Simulation summary

Within DFT-r2SCAN, PbBi12O20 in I23 is found to have a conduction-band density of states effective mass of 5.55 m0, a lightest principal electron mass of 5.53 m0, a largest principal value of the conduction-band effective mass tensor of 5.53 m0, a CB to CB+1 separation ΔE at the CBM k-point of 1.59 eV, a density of states effective mass of holes mdh of 2.54 m0 and a mh* along the lightest direction of 1.31 m0.